Calculated properties

At the r²SCAN+rVV10 level, the band of the antisymmetric C-H stretch of CH3 bonded to Hf (2 modes per cell) at the reacting site after the step O-H* + Hf(MeCp)2Me(OMe) → O-Hf(MeCp)Me(OMe)* + MeCpH on α-cristobalite SiO2(101) with 4.9 single silanols per nm² (1.6 nm² cell) (remark: such values missed their lab check in r2SCAN+rVV10; the product may have lower forms) shows a position of the band's lowest-lying mode in the harmonic approximation of 3066 cm-1 and a maximum harmonic wavenumber among the band's modes of 3078 cm-1.
According to r²SCAN+rVV10, the band of the antisymmetric C-H stretch of CH3 bonded to Pt (6 modes per cell) at the reacting site after the step Pt(MeCp)Me3 → C9H15Pt* + H* (Pt(MeCp)Me3 dissociates at a C-H bond of the ring's methyl) on Ir(111), with a quarter layer of O in fcc hollows (2×2) (1.0 nm² cell) (remark: such values missed their lab check in r2SCAN+rVV10; the product may have lower forms) has a position of the band's lowest-lying mode in the harmonic approximation of 3092 cm-1 and a maximum harmonic wavenumber among the band's modes of 3135 cm-1.
At the r²SCAN+rVV10 level, the band of the bend of NH bonded to two Si (2 modes per cell) at the reacting site before the step N-H* + Hf(NMe2)4 → N-Hf(NMe2)3* + HNMe2 on β-Si3N4(10-10) with surface densities of 4.5 nm⁻² for NH2 and 4.5 nm⁻² for NH (1.3 nm² cell) (remark: such values missed their lab check in r2SCAN+rVV10) shows a position of the band's lowest-lying mode in the harmonic approximation of 1157 cm-1 and a maximum harmonic wavenumber among the band's modes of 1167 cm-1.
At the r²SCAN+rVV10 level, the band of the Ru-O stretch of O bonded to three Ru and Ti (the lower in wavenumber of 2 such; 2 modes per cell) at the reacting site after the step Ti(NMe2)4 → Ti(NMe2)3* + NMe2* on Ru(0001), with a quarter layer of O in hcp hollows (2×2) (1.0 nm² cell) (remark: such values missed their lab check in r2SCAN+rVV10; the product may have lower forms) shows a position of the band's lowest-lying mode in the harmonic approximation of 426 cm-1 and a maximum harmonic wavenumber among the band's modes of 431 cm-1.
At the r²SCAN+rVV10 level, the band of the bend of OH bonded to three La (the higher in wavenumber of 2 such; 6 modes per cell) at the reacting site after the step O-H* + MoO2Cl2 → O-MoO2Cl* + HCl on hydroxylated h-La2O3(0001) (10.0 OH nm⁻²) (1.2 nm² cell) (remark: such values missed their lab check in r2SCAN+rVV10; one of several forms of this termination; the product may have lower forms) shows a position of the band's lowest-lying mode in the harmonic approximation of 552 cm-1, a maximum harmonic wavenumber among the band's modes of 647 cm-1, a harmonic vibrational frequency for an electric field normal to the surface of 612 cm-1 and an ω_harm (E ∥ surface) of 585 cm-1.
At the r²SCAN+rVV10 level, the band of the umbrella of CH3 bonded to C (2 modes per cell) at the reacting site after the step O-H* + GaEt3 → O-GaEt2* + C2H6 on hydroxylated monoclinic HfO2(-111), with 2.3 terminal OH and 2.3 bridging OH per nm² (1.3 nm² cell) (remark: such values missed their lab check in r2SCAN+rVV10; the product may have lower forms) shows a position of the band's lowest-lying mode in the harmonic approximation of 1376 cm-1 and a maximum harmonic wavenumber among the band's modes of 1389 cm-1.
At the r²SCAN+rVV10 level, the band of the antisymmetric C-H stretch of CH3 bonded to C (6 modes per cell) at the reacting site after the step N-H* + Hf(NEtMe)4 → N-Hf(NEtMe)3* + HNEtMe on Si(100)-(2×1), with one NH2 and one H on each dimer, and every NH2 on the same side of the row (1.2 nm² cell) (remark: the product may have lower forms) shows a position of the band's lowest-lying mode in the harmonic approximation of 3067 cm-1 and a maximum harmonic wavenumber among the band's modes of 3099 cm-1.
According to r²SCAN+rVV10, the band of the Hf-O stretch of O bonded to Ge and Hf (mixed with the motion of the slab's own bonds; Ge-O stretch of O bonded to Ge and Hf; 2 modes per cell) at the reacting site after the step O-H* + Hf(NEtMe)4 → O-Hf(NEtMe)3* + HNEtMe on germanium (100)-(2×1) surface with one OH group and one hydrogen atom per dimer and the groups lined up on one side of the row (1.3 nm² cell) (remark: the product may have lower forms) has a position of the band's lowest-lying mode in the harmonic approximation of 307 cm-1 and a maximum harmonic wavenumber among the band's modes of 325 cm-1.
At the r²SCAN+rVV10 level, the band of the umbrella of CH3 bonded to C (3 modes per cell) at the reacting site before the step O-H* + O-SiH2(NHtBu)* → (O)2SiH2* + tBuNH2 (earlier: SiH2(NHtBu)2 binds at O-H and loses NHtBu as tBuNH2) on amorphous InGaZnO4 with 6.9 OH/nm² (1.2 nm² cell) (remark: such values missed their lab check in r2SCAN+rVV10; one small patch, and a learned potential made the glass) shows a position of the band's lowest-lying mode in the harmonic approximation of 1377 cm-1, a maximum harmonic wavenumber among the band's modes of 1406 cm-1, a harmonic vibrational frequency for an electric field normal to the surface of 1385 cm-1 and an ω_harm (E ∥ surface) of 1391 cm-1.
At the r²SCAN+rVV10 level, the band of the bend of OH bonded to two Al (mixed with the bend of OH bonded to two Al and Hf; the 2nd highest in wavenumber of 3 such; 5 modes per cell) at the reacting site before the step O-H* + (O)2HfCl2* → (O)3HfCl* + HCl (earlier: HfCl4 binds at O-H and loses Cl as HCl, then the grafted group loses Cl as HCl to another O-H) on hydroxylated α-Al2O3(0001), with 15.3 bridging OH per nm² (1.4 nm² cell) (remark: such values missed their lab check in r2SCAN+rVV10) shows a position of the band's lowest-lying mode in the harmonic approximation of 889 cm-1 and a maximum harmonic wavenumber among the band's modes of 957 cm-1.
At the r²SCAN+rVV10 level, the band of the bend of CH bonded to two C and Ru (the 5th highest in wavenumber of 6 such; 2 modes per cell) at the reacting site after the step RuCp2 → Ru(C5H5)* + C5H5* on clean W(110) (1.1 nm² cell) (remark: such values missed their lab check in r2SCAN+rVV10; the product may have lower forms) shows a position of the band's lowest-lying mode in the harmonic approximation of 880 cm-1 and a maximum harmonic wavenumber among the band's modes of 885 cm-1.
At the r²SCAN+rVV10 level, the band of the bend of OH bonded to Al (mixed with the Al-O stretch of OH bonded to Al; 4 modes per cell) at the reacting site before the step O-H* + HfCl4 → O-HfCl3* + HCl on AlN(10-10) passivated with one OH group on every outermost Al and one H atom on every outermost N (0.9 nm² cell) shows a position of the band's lowest-lying mode in the harmonic approximation of 796 cm-1, a maximum harmonic wavenumber among the band's modes of 843 cm-1, a harmonic vibrational frequency for an electric field normal to the surface of 822 cm-1 and an ω_harm (E ∥ surface) of 835 cm-1.
According to r²SCAN+rVV10, the band of the antisymmetric deformation of CH3 bonded to Ga (2 modes per cell) at the reacting site after the step GaMe3 → GaMe2* + Me* on clean Mo(110) (1.1 nm² cell) (remark: such values missed their lab check in r2SCAN+rVV10; the product may have lower forms) has a position of the band's lowest-lying mode in the harmonic approximation of 1427 cm-1 and a maximum harmonic wavenumber among the band's modes of 1441 cm-1.